Crystal & Symmetry & Method & Result \\
\hline
orthorhombic Ag1 S1 Sb1 & Pnma & r2SCAN+rVV10 & shear modulus 10 GPa; Young's modulus 28 GPa \\
cubic C4 Ga1 Zr3 & Pm-3m & r2SCAN meta-GGA & shear modulus 130 GPa; Young's modulus 323 GPa \\
VMo3 & Fm-3m & DFT (PBEsol) & shear modulus 112 GPa; Young's modulus 295 GPa \\
Ca47MoSn16O16 & I4/mmm & r2SCAN meta-GGA & shear modulus 49 GPa; Young's modulus 115 GPa \\
orthorhombic Al1 Mg1 Sc3 & Cmcm & r2SCAN meta-GGA & shear modulus 41 GPa; Young's modulus 101 GPa \\
trigonal Cs2 F6 Sn1 & P-3m1 & r2SCAN meta-GGA & shear modulus 12 GPa; Young's modulus 31 GPa \\
rhombohedral Hf1 N2 Th1 & R-3m & r2SCAN meta-GGA & shear modulus 144 GPa; Young's modulus 354 GPa \\
YRh3C & Pm-3m & r2SCAN meta-GGA & shear modulus 82 GPa; Young's modulus 218 GPa \\
tetragonal B2 Fe2 Ta1 & I4/mmm & r2SCAN meta-GGA & shear modulus 154 GPa; Young's modulus 381 GPa \\
KNa2GdBr6 & R3 & r2SCAN meta-GGA & shear modulus 7 GPa; Young's modulus 18 GPa \\
tetragonal Ba1 Ca2 O7 Ti2 & I4/mmm & r2SCAN meta-GGA & shear modulus 96 GPa; Young's modulus 239 GPa \\
tetragonal Ge7 O32 W1 Zr8 & I-4 & r2SCAN meta-GGA & shear modulus 63 GPa; Young's modulus 174 GPa \\
Ti3TaN & Pm-3m & r2SCAN meta-GGA & shear modulus 97 GPa; Young's modulus 248 GPa \\
tetragonal C1 Li2 Ni2 & P4/mmm & r2SCAN+rVV10 & shear modulus 52 GPa; Young's modulus 135 GPa \\
tetragonal Co2 Si2 Y1 & I4/mmm & r2SCAN meta-GGA & shear modulus 109 GPa \\
Ca6Co3RhO12 & R-3 & r2SCAN+U & shear modulus 64 GPa; Young's modulus 164 GPa \\
monoclinic Ba1 P2 Si1 & C2/c & r2SCAN+rVV10 & shear modulus 17 GPa; Young's modulus 44 GPa \\
Zr10In3Bi3 & P-62m & r2SCAN meta-GGA & shear modulus 46 GPa; Young's modulus 119 GPa \\
monoclinic Ca2 Pd6 Sb1 & C2/m & r2SCAN meta-GGA & shear modulus 30 GPa; Young's modulus 81 GPa \\
cubic Pt5 Se8 & F-43m & r2SCAN meta-GGA & shear modulus 28 GPa; Young's modulus 76 GPa \\
tetragonal Ge2 Th3 & P4/mbm & r2SCAN meta-GGA & shear modulus 47 GPa; Young's modulus 120 GPa \\
tetragonal Bi1 Gd1 Sr1 & I4/mmm & r2SCAN+rVV10 & shear modulus 24 GPa; Young's modulus 61 GPa \\
monoclinic Ge1 S4 Tl4 & Cc & r2SCAN meta-GGA & shear modulus 6 GPa; Young's modulus 15 GPa \\
TaPd2 & Immm & r2SCAN meta-GGA & shear modulus 78 GPa; Young's modulus 209 GPa \\
monoclinic P1 Sb1 Sn1 Zn1 & Cc & r2SCAN meta-GGA & shear modulus 34 GPa; Young's modulus 86 GPa \\
hexagonal Bi1 Te3 Zr4 & P-6m2 & r2SCAN+rVV10 & shear modulus 66 GPa; Young's modulus 163 GPa \\
orthorhombic La2 Ni1 Pt1 & Amm2 & r2SCAN meta-GGA & shear modulus 19 GPa; Young's modulus 52 GPa \\
monoclinic Ni1 O6 Se1 Zn2 & C2/c & r2SCAN+U & shear modulus 60 GPa; Young's modulus 160 GPa \\
orthorhombic Cs1 Mg1 Tb1 Te3 & Cmcm & r2SCAN+rVV10 & shear modulus 14 GPa; Young's modulus 35 GPa \\
Na2BaMnV2O8 & P-3 & r2SCAN+U & shear modulus 32 GPa; Young's modulus 84 GPa \\
LiGaS2 & Pna21 & r2SCAN+rVV10 & shear modulus 24 GPa; Young's modulus 62 GPa \\
tetragonal N1 Sc4 Sn2 & I4/mmm & r2SCAN meta-GGA & shear modulus 47 GPa; Young's modulus 120 GPa \\